crystal & symmetry & case & method & remark & workfunction [eV] \\
\hline
SmScSi & I4/mmm & (100) surface plane, 8.5 Å thick film & DFT-PBEsol & - & 2.92 \\
Ca$_2$LaAg$_2$Ge$_2$ & R$\bar{3}$m & (11$\bar{2}$0) surface plane, 6.8 Å thick film & DFT-HSE06 & - & 3.32 \\
CdI$_2$ (cadmium diiodide) & - & neutral vacancy on the I sublattice in a sheet, 36-atom simulation cell & SCAN+rVV10 & doubtful & 3.76 \\
ZrSn$_2$Se$_6$ & - & Sb dopant on a Se site in a sheet, 1 in every 24 substituted & DFT-r2SCAN & doubtful & 5.49 \\
Pd2Cu & I4/mmm & (001) surface, 11.0 Å film & HISS & doubtful & 5.12 \\
MnRhTe & - & (110) film, about 11 Å thick (on the ordered crystal's own axes) & optB88-vdW & - & 4.36 \\
HfSbTe & Immm & (100) surface plane, 9.6 Å thick film & TM & - & 4.24 \\
TiAl (titanium monoaluminide) & Pmma & (010) surface plane, 13.5 Å thick film & AM05 & - & 3.59 \\